[DFT-r2SCAN] KP3O8 [C2/m]: ρ = 2.952 g/cm^3, mean nearest-neighbour distance = 1.636 Å, cell length a = 7.619 Å, unit-cell edge length b = 4.843 Å, c-axis lattice parameter = 7.957 Å, conventional unit cell angle β = 94.83 °
[DFT-r2SCAN] GaB4As3PSb [P1], +2% biaxial strain in the (100) plane: calculated smallest valence-to-conduction band gap at the same k-point = 1.972 eV
[DFT-r2SCAN] HfS2 [Pnma]: V/N = 17.7 A^3/atom
[DFT-PBEsol] W2MoSiC4 [P3m1], -2% biaxial strain in the (0001) plane: density of states within about 0.4 eV of the Fermi energy = 0.483 states/eV per atom, E(ε) − E(0) = 11.12 meV/atom, average in-plane normal stress (+ tensile, − compressive) = -7.927 GPa
[MACE-MPA-0+D3(BJ) (machine-learned potential)] MnO3Cl [Cmc21] (remark: doubtful: it relaxed to a cell whose proportions differ from the given one's by over 8%): V/N = 19.5 A^3/atom
[DFT-PBEsol] Ag2Cu2Zn [R-3m] (remark: without LO-TO splitting): top zone-centre optical mode = 229 cm⁻¹
[DFT-PBEsol] ordered Al0.25Ga0.75N [Pmm2]: bulk modulus B0 = 192 GPa
[DFT-HSE06] LiNbO3-type ZnGeO3 [R3c], -0.8% biaxial strain in the (11-20) plane: calculated smallest valence-to-conduction band gap at the same k-point = 3.750 eV, 50th-percentile optical transition energy = 12.02 eV